With r²SCAN+rVV10, we obtain for a t-HfO2 (101) slab in vacuum (P42/nmc, 6 cation layers) (orientation given for a 3.6 × 3.6 × 5.2 Å bulk cell, uncapped, samarium doping in the second cation plane, 2 Sm in place of Hf with 1 oxygen vacancy per 45 Å² cell) (remark: this method missed its lab check; the doped film is only metastable; the doped film is only metastable with the dopants in the middle) a segregation energy from the film's middle (negative if favorable) of -0.505 eV per Sm.